First-principles data

Q: What does r²SCAN+rVV10 give for K₃HCl₂ (No. 71)?
A: The mean atomic volume is 28.1 Å3/atom.

Task: estimate the r²SCAN result for SrHoCuS₃ (No. 63).
Answer: mean atomic volume 21.6 Å3/atom

Task: estimate the r²SCAN result for Ni₂RhCu₂ (No. 12).
Answer: mean atomic volume 11.6 Å3/atom

Task: estimate the r²SCAN result for Co₃FeN₄ (No. 121).
Answer: mean atomic volume 9.5 Å3/atom